Computed values

r2SCAN+rVV10 on rescaled PBEsol geometries predicts that an open step edge running parallel to [112̄] on Ti-terminated (111) terraces of TiN (titanium nitride) (Fm3̄m) (unreconstructed, one layer high, from the vicinal (7 11 9) surface with terraces 13.4 Å wide, second lowest-energy edge termination in PBEsol at midway chemical potentials, whose least coordinated atom is Ti with 2 neighbours, stoichiometric) (remark: this method missed its lab check; run without spin, though a magnetic state lies lower; the unreconstructed terrace may be unstable against steps) has a step formation energy per period of 697 meV and a step formation energy per length of 134.4 meV/Å.
PBEsol gives the non-close-packed step running along [112̄] on the (111) surface of NiSi₂ (nickel silicide) (fluorite structure, unreconstructed, terrace ending in a whole Si-Ni-Si layer, one layer high, from the vicinal (597) surface with terraces 13.3 Å wide, third lowest-energy edge termination in PBEsol at midway chemical potentials, whose least coordinated atom is Ni with 4 neighbours, with 1 fewer Si atom per period than the crystal and its terraces would have) (remark: the same calculation in r2SCAN+rVV10 missed its lab check) a step formation energy per period (chemical potentials midway between the pure elements' limits) of 1384 meV, a step formation energy per length (chemical potentials midway between the pure elements' limits) of 209.6 meV/Å, a step formation energy per period (Ni-rich, at pure Ni's chemical potential) of 1046 meV and a step formation energy per period (Si-rich, at pure Si's chemical potential) of 1722 meV.
PBEsol gives the [11̄2] step on the (110) surface of Ir (Fm3̄m) (unreconstructed, one layer high, from the vicinal (13 11 -1) surface with terraces 13.3 Å wide) (remark: the same calculation in r2SCAN+rVV10 missed its lab check; not converged with the slab's thickness or the k-mesh) a step formation energy per period of 240 meV and a step formation energy per length of 51.1 meV/Å.
RPBE on rescaled PBEsol geometries gives the ledge along [12̄10] characteristic of vicinal planes tilted towards (101̄0) from the (101̄1) face of Co (P6₃/mmc) (unreconstructed, terrace ending in a close pair of planes, one layer high, from the vicinal (20-21) surface with terraces 8.0 Å wide, second lowest-energy edge termination in PBEsol, whose least coordinated atom is Co with 6 neighbours) (remark: the same calculation in r2SCAN+rVV10 missed its lab check; depends on the convention for the terraces' area, here their perpendicular projection) a step formation energy per period of 383 meV and a step formation energy per length of 152.3 meV/Å.